Within rev-vdW-DF2, the band of the symmetric Si-C stretch of CH3 bonded to Si (mixed with the Si-O stretch of O bonded to C and Si; motion of the slab's own bonds; one mode per cell) at the reacting site after the step O-H* + SiMe3(OMe) → O-SiMe2(OMe)* + CH4 on α-cristobalite SiO₂(101) surface with 4.9 single silanol groups per nm² (1.6 nm² cell) (remark: the product may have lower forms) is found to have a mean length of the stretching bonds of 1.857 Å.